Simulation summary

Formula; Case; Functional; Remark; ¹⁷O quadrupole coupling constant (C_Q) [MHz]
amorphous InGaZnO4 (cooled at 3 K/ps); "O atom (bonded to 2 In and 2 Zn; 3.82 Å from the defect) at interstitial H (charge -1; as H on metal; nearest metals Zn at 1.5 Å, Ga at 2.5 Å, Ga at 2.7 Å, In at 2.9 Å and Ga at 3.0 Å)"; HSE06 on r2SCAN geometries; "such values missed their lab check; a learned potential made the glass; usually not the lowest form at this charge; includes a lasting rearrangement of the glass"; -1.84